Computed values

Crystal & Space group & Case & Functional & Result & lab value \\
\hline
Bi$_{2}$P$_{2}$TeS & Pmn2$_{1}$ & - & PBEsol & average distance from S to its 4 nearest neighbors 2.824 Å & - \\
Ba$_{3}$Sr$_{3}$Mg$_{3}$Zn$_{2}$HgN$_{3}$ & Pmmm & - & PET-OMat-S (machine-learned potential) & ΔE$_{f}$ -0.35 eV per atom & - \\
Mg$_{2}$ZnWO$_{6}$ (magnesium zinc tungsten oxide) & R3 & Au$_{\mathrm{Mg}}$ center (site 2 of 2), 1 of 8 replaced & N12 & total magnetization of the cell 0.999 Bohr magnetons; maximum site-projected spin moment 0.467 Bohr magnetons & - \\
BaNiGe (barium nickel germanide) & - & (001) surface slab, film thickness ~8 Å, plane indexed on the ordered lattice, Sn replacing the outermost Ge atoms & r2SCAN & work function Φ 4.30 eV & - \\
CdZnS$_{2}$ (cadmium zinc sulfide) & P$\bar{4}$m2 & (100) face, 5.9 Å thick film & HSE06 & IP 6.46 eV & - \\
CsCuF$_{3}$ (cesium copper fluoride) & P4/mbm & (100) face, 6.4 Å thick film & r2SCAN+rVV10 & maximum site-projected spin moment 0.763 Bohr magnetons & - \\
Co$_{8}$Al intermetallic & I4/mmm & - & EAM (force field) & c$_{44}$ 80.70 GPa; Poisson's ratio (Voigt–Reuss–Hill average) 0.352; longitudinal wave speed c$_{L}$ in a polycrystal 5.292 km/s; shear sound speed (polycrystalline) 2.529 km/s; Debye temperature from elastic constants 373.2 K & - \\
MgPd$_{5}$Ag$_{4}$ intermetallic & P4/mmm & (101) face, 9.3 Å thick film & r2SCAN+rVV10 & N(E) within ~0.2 eV of E$_{F}$ 0.319 states/eV per atom & - \\
NaPrTiO$_{4}$ (sodium praseodymium titanium oxide) & P4/nmm & (100) face, 7.4 Å thick film & r2SCAN & specific surface energy 0.87 J/m2 & - \\
Mg$_{3}$CdS$_{2}$Se$_{2}$ & Cmm2 & Se$_{\mathrm{S}}^{×}$ center, vs. pure elements, 32 atoms/cell & mBEEF & E$_{form}$ 0.37 eV & - \\
TiAu$_{9}$ intermetallic & C2/m & In$_{\mathrm{Au}}$ center (site 2 of 5), 1 of 27 replaced & r2SCAN & N(E) within ~0.4 eV of E$_{F}$ 0.411 states/eV per atom & - \\
In2GaTe3 & C2/m & - & AM05 & N(E) within ~0.4 eV of E$_{F}$ 0.429 states/eV per atom & - \\
BaZn$_{2}$Bi$_{2}$ intermetallic & I4/mmm & V$_{\mathrm{Ba}}^{×}$ center, simulation box of 25 atoms & HSE12s & N(E) within ~0.4 eV of E$_{F}$ 0.262 states/eV per atom & - \\
HfSi$_{2}$ (hafnium silicide) & - & (0001) surface slab, ~11 Å thick, outermost Hf replaced by V & PBEsol+DMFT & maximum dynamically screened moment of a d shell in the paramagnetic state 0.901 Bohr magnetons; max. instantaneous d moment 2.128 Bohr magnetons; quasiparticle mass enhancement 1.488 & - \\
Nb14ZnSn & P4/mmm & - & r2SCAN & cell parameter a 6.630 Å; c-axis lattice parameter 6.570 Å & - \\
Sc3In2GaN6 & P-3m1 & - & LDA & calculated maximum bandgap in the neighbourhood of the Fermi energy 0.487 eV; calculated gap between the highest occupied and lowest unoccupied levels 0.487 eV & - \\
WRh3 & P63/mmc & Ag substituting for W, 1 in 6 & PBEsol & N(E) within ~0.4 eV of E$_{F}$ 0.820 states/eV per atom & - \\
Ti2HgBr4 & C2/m & (010) surface, 6.9 Å film & HISS & calculated E$_{g}$ (direct) 1.564 eV & - \\
MgMnF4 & C2/c & (001) surface, 3.6 Å film & PET-OMat-S (machine-learned potential) & specific surface energy 0.46 J/m2 & - \\
kesterite Cu2ZnSnSe4 & I-4 & Cd substituting for Cu (site 1 of 2), 1 in 8 & r2SCAN & cell parameter a 5.764 Å; c-axis lattice parameter 11.46 Å; mean distance between the dopant and its 4 nearest neighbours 2.635 Å; volume change per atom 2.993 % & - \\
ilmenite-type ZnTiO3 & R-3 & Ni substituting for Zn, 25% Ni & PBEsol & calculated maximum bandgap in the neighbourhood of the Fermi energy 1.424 eV; calculated gap between the highest occupied and lowest unoccupied levels 1.424 eV & undoped ZnTiO3 (R-3): band gap = 3.1 eV \\
Sn$_{4}$S$_{3}$Se$_{2}$Te$_{3}$ & Cm & Fe$_{\mathrm{Sn}}$ center (next to 3 S, 2 Se and 1 Te), 1 of 8 replaced & r2SCAN & ΔE$_{sub}$ 0.53 eV & - \\
Co$_{2}$FeSi (cobalt iron silicide) & P4/mmm & Ni$_{\mathrm{Fe}}$ center, 1 of 8 replaced & TM & N(E) within ~0.4 eV of E$_{F}$ 0.508 states/eV per atom; DOS spin polarization near E$_{F}$ -19.03 %; total magnetization of the cell 39.62 Bohr magnetons; maximum site-projected spin moment 2.796 Bohr magnetons & - \\
CaGe$_{3}$ (calcium germanide) & - & (101) surface slab, ~13 Å thick, outermost Ge replaced by Si & HSE12s & work function Φ 4.19 eV & - \\